Calculated properties

r²SCAN predicts that a neutral vacancy on the N sublattice in tetragonal Hf₄N₅Zr [#87] (nitrogen chemical potential at its upper limit) has a formation energy of 3.3 eV.
r²SCAN gives a neutral S vacancy in Na2GeS3 [P21/c] (S-rich) a formation energy of 1.6 eV.
r²SCAN predicts that a neutral vacancy on the Ag sublattice in hexagonal AgPSr [#194] (silver chemical potential at its upper limit) has a formation energy of 0.0 eV.
r2SCAN+U predicts that a neutral O vacancy in MnP4O11 [P-1] (O-rich) has a formation energy of 3.8 eV.
r2SCAN+rVV10 gives a neutral vacancy on the In sublattice in hexagonal CaIn₂P₂ [#194] (indium chemical potential at its upper limit) a formation energy of 2.9 eV.
r²SCAN gives a neutral vacancy on the O sublattice in triclinic B₂Cd₃O₆ [#2] (oxygen chemical potential at its upper limit) a formation energy of 4.7 eV.
r²SCAN gives a neutral Fe vacancy in Fe5Pd7 [C2/m] (Fe-rich) a formation energy of 1.4 eV.
r²SCAN gives a neutral vacancy on the O sublattice in powellite (CaMoO₄) (oxygen chemical potential at its upper limit) a formation energy of 5.4 eV.
r2SCAN+rVV10 gives a neutral vacancy on the Cu sublattice in tetragonal Cu₂MgSiTe₄ [#121] (copper chemical potential at its upper limit) a formation energy of 0.2 eV.
r²SCAN predicts that a neutral vacancy on the Cu sublattice in orthorhombic CuHgInTe₃ [#20] (copper chemical potential at its upper limit) has a formation energy of 0.2 eV.
r2SCAN+rVV10 gives a neutral vacancy on the S sublattice in tetragonal Al₂GeS [#122] (sulfur chemical potential at its upper limit) a formation energy of 4.3 eV.
r²SCAN predicts that a neutral vacancy on the Zn sublattice in hexagonal NTi₂Zn [#194] (zinc chemical potential at its upper limit) has a formation energy of 2.3 eV.